1. GdCo3O6 (space group C2/m, no. 12): r²SCAN+U saturation magnetisation μ_0M_s 0.74 T
2. WSb2S (space group C2/m, no. 12), Sb-121 Moessbauer spectrometry: DFT (r2SCAN) mean IS (vs. InSb) -1.57 mm/s
3. TiCoCu (space group Cmcm, no. 63): DFT (r2SCAN) bulk modulus 159 GPa
4. Pd2Au2Zn7 (space group C2/m, no. 12): DFT (r2SCAN) absorptive part of the interband relative permittivity at 0.5 eV 65, absorptive part of the interband relative permittivity at 0.75 eV 51, absorptive part of the interband relative permittivity at 1 eV 54, absorptive part of the interband relative permittivity at 1.25 eV 34, absorptive part of the interband relative permittivity at 1.5 eV 25, absorptive part of the interband relative permittivity at 2 eV 14
5. CaNi4Si6 (space group I-42m, no. 121): DFT (r2SCAN) d_NN(Ni–Si) 2.19 Å, d_NN(Ca–Si) 2.98 Å
6. TiVMnFe (space group P4mm, no. 99): DFT (r2SCAN) E_f -0.17 eV/atom
7. Sr3MoO6 (space group P1, no. 1): DFT (r2SCAN) 4d orbital population per Mo atom (occupied states) 3.3, molybdenum 4d band centre (filled states only, valence band top at zero) -3.97 eV, 2p orbital population per O atom (occupied states) 5.1, oxygen 2p band centre (filled states only, valence band top at zero) -1.76 eV
8. corundum-type indium sesquioxide (space group R-3c, no. 167): r²SCAN shifted to the HSE06 gap theoretical optical absorption onset relative to E_g 0.38 eV, optical absorption edge at 10 μm⁻¹ (direct transitions only) 3.83 eV, direct optical absorption coefficient α at λ = 589 nm 0.00 per μm, photovoltaic efficiency limit of a 0.5 μm film from direct optical transitions 3.8 %
9. Tl2S5 (space group P212121): r²SCAN+rVV10 shear modulus 7.9 GPa, elastic modulus 20.8 GPa, Poisson's ratio (μ) 0.32, mass per unit volume 5.25 g/cm³, bulk modulus of elasticity 19.7 GPa, A^U 0.26; vs measured: density 5.19 g/cm³ (orthorhombic)
10. BiN3S4Cl4 (space group P-1, no. 2): r²SCAN+rVV10 d_NN(N–S) 1.54 Å, d_NN(Bi–Cl) 2.53 Å
11. MgMnAu2 (space group Fm-3m, no. 225): DFT (r2SCAN) (remark: metallic, and in good metals electrons carry most of the heat) B/G ratio 3.15, speed of longitudinal sound waves 3.61 km s⁻¹, speed of sound (transverse waves) 1.71 km s⁻¹, average sound velocity 1.92 km s⁻¹, Θ_D 223 K, minimal lattice thermal conductivity (k_min) 0.59 W/(m·K)
12. ScZrSn (space group P4/nmm): DFT (r2SCAN) average volume of scandium atoms by Bader partitioning 13.5 Å³, average volume of zirconium atoms by Bader partitioning 20.3 Å³, average volume of tin atoms by Bader partitioning 37.6 Å³
13. Co2ZnAl (space group Fm-3m, no. 225): DFT (r2SCAN) maximum integrated spin magnetization within an atomic sphere 0.70 μ_B
14. CrSbS2 (space group R-3m, no. 166): DFT (r2SCAN) Cr spin moment magnitude (with SOC) 2.71 μ_B
15. Na4O(CO3) (space group P1, no. 1): DFT (r2SCAN) average volume of sodium atoms by Bader partitioning 9.8 Å³, average volume of carbon atoms by Bader partitioning 3.3 Å³, average volume of oxygen atoms by Bader partitioning 20.9 Å³
16. YFe8Al4 (space group I4/mmm, no. 139): DFT (r2SCAN) reflectivity (450 nm) 52 %, reflectivity (550 nm) 59 %, reflectivity (633 nm) 64 %, reflectivity (650 nm) 65 %
17. CaEuCu2As2 (space group P-3m1): DFT (r2SCAN) theoretical VBM–CBM gap 0.00 eV
18. CuAl4 (space group I4/m): DFT (r2SCAN) elastic tensor component C11 179 GPa, elastic tensor component C12 51.1 GPa, elastic tensor component C13 77.7 GPa, elastic tensor component C33 157 GPa, elastic tensor component C44 42.7 GPa, elastic tensor component C66 47.1 GPa
19. Sr2Ir3CuSn4 (space group P-4m2, no. 115): DFT (r2SCAN) ρλ figure of merit along the worst transport axis 41.9 ×10⁻¹⁶ Ω m²
20. MnGeCl4 (space group C2/m, no. 12): r²SCAN+U+rVV10 m*_e (∥ layers) 0.51 m0, electron effective mass for density of states calculations 1.7 m0, effective density of states in the conduction band at 300 K 5.4e+19 cm^-3, energy separation to the next conduction band of the same spin 0.28 eV, m_h 2.0 m0, in-plane hole effective mass m*_h,∥ 1.6 m0
21. Ti3Au2Al (space group P4/mmm): DFT (r2SCAN) mean net atomic charge of Ti from Bader analysis 1.15 e, mean net atomic charge of Au from Bader analysis -1.30 e, mean net atomic charge of Al from Bader analysis -0.84 e
22. Rb3FeO3 (space group C2/m, no. 12): r²SCAN+U 4p orbital population per Rb atom (occupied states) 5.9, rubidium 4p band centre (filled states only, valence band top at zero) -10.80 eV, 3d orbital population per Fe atom (occupied states) 5.8, iron 3d band centre (filled states only, valence band top at zero) -4.84 eV, 2p orbital population per O atom (occupied states) 5.3, oxygen 2p band centre (filled states only, valence band top at zero) -1.72 eV
23. Sc2ZrAs3 (space group Pnma, no. 62): DFT (r2SCAN) Sc 3d partial density of states at the Fermi level per eV per Sc atom 0.29, Zr 4d partial density of states at the Fermi level per eV per Zr atom 0.65, As 4s partial density of states at the Fermi level per eV per As atom 0.003, As 4p partial density of states at the Fermi level per eV per As atom 0.092
24. Mg5PdSn (space group P4/mmm, no. 123): DFT (r2SCAN) colour parameter L* 79, colour parameter a* 0.00, yellowness (b*) -9, colour coordinate C* (CIELAB) 9